Calculated properties

tetragonal Ba5SrPtHg2 intermetallic (space group I4mm, No. 107) was studied in DFT (PBEsol), where its logarithmic mean energy of the phonons that couple equals 5.6 meV and its product of λ and the phonons' mean square energy equals 16 meV². tetragonal LaCuSi3 (lanthanum copper silicide) (space group I4mm, No. 107) was studied in DFT (PBEsol), where its logarithmic mean energy of the phonons that couple equals 18.0 meV, its London penetration depth without defects equals 45 nm, its coherence length without defects equals 260 nm, its spread of the superconducting gap over the Fermi surface equals 39 % and its product of λ and the phonons' mean square energy equals 330 meV². orthorhombic ScPd2Be2Al intermetallic (space group Cmmm, No. 65) was studied in DFT (PBEsol), where its logarithmic mean energy of the phonons that couple equals 21.1 meV, its London penetration depth without defects equals 45 nm, its coherence length without defects equals 118 nm, its spread of the superconducting gap over the Fermi surface equals 70 % and its product of λ and the phonons' mean square energy equals 437 meV². Within DFT (PBEsol), rhombohedral RaNbO3 (radium niobium oxide) (space group R-3m, No. 166) is found to have a logarithmic mean energy of the phonons that couple of 29.6 meV and a product of λ and the phonons' mean square energy of 401 meV². Within DFT (PBEsol), tetragonal La2CuSb2 (lanthanum copper antimonide) (space group P-4m2, No. 115) is found to have a logarithmic mean energy of the phonons that couple of 12.2 meV and a product of λ and the phonons' mean square energy of 43 meV². Within DFT (PBEsol), orthorhombic BaAg2 intermetallic (space group Imma, No. 74) is found to have a logarithmic mean energy of the phonons that couple of 8.2 meV and a product of λ and the phonons' mean square energy of 17 meV². SrPdH3 (space group Pm-3m) was studied in DFT (PBEsol), where its logarithmic mean energy of the phonons that couple equals 67.1 meV and its product of λ and the phonons' mean square energy equals 2221 meV². tetragonal NaPb6Sn intermetallic (space group P4/mmm, No. 123) was studied in DFT (PBEsol), where its logarithmic mean energy of the phonons that couple equals 5.8 meV, its London penetration depth without defects equals 51 nm, its coherence length without defects equals 164 nm, its spread of the superconducting gap over the Fermi surface equals 28 % and its product of λ and the phonons' mean square energy equals 41 meV². orthorhombic AgSeS (space group Pmn2_1, No. 31) was studied in DFT (PBEsol), where its logarithmic mean energy of the phonons that couple equals 10.6 meV, its London penetration depth without defects equals 54 nm, its coherence length without defects equals 379 nm, its spread of the superconducting gap over the Fermi surface equals 63 % and its product of λ and the phonons' mean square energy equals 131 meV². Within DFT (PBEsol), tetragonal YbZr3Ag2 intermetallic (space group P4/mmm, No. 123) is found to have a logarithmic mean energy of the phonons that couple of 10.6 meV, a London penetration depth without defects of 71 nm, a coherence length without defects of 156 nm, a spread of the superconducting gap over the Fermi surface of 114 % and a product of λ and the phonons' mean square energy of 112 meV². rock-salt ScBi (space group Fm-3m) was studied in DFT (PBEsol), where its logarithmic mean energy of the phonons that couple equals 14.1 meV and its product of λ and the phonons' mean square energy equals 43 meV². trigonal LiCo2Se4 (lithium cobalt selenide) (space group P-3m1, No. 164) was studied in DFT (PBEsol), where its logarithmic mean energy of the phonons that couple equals 17.1 meV and its product of λ and the phonons' mean square energy equals 128 meV².